Simulation summary

SiO2(101) (α-cristobalite, single SiOH: 4.9 nm⁻²), Cl atom (in ClOV; bonded to V) of the adsorbed product of the step O-VOCl2* + H → O-VOCl* + HCl (earlier: VOCl3 binds at O-H and loses Cl as HCl), adsorption density 0.61 nm⁻² by r2SCAN+rVV10 (remark: the product may have lower forms) → Cl–V bond length 2.22 angstrom, perpendicular height above the outermost heavy atom of the adsorbate-free substrate 2.4 angstrom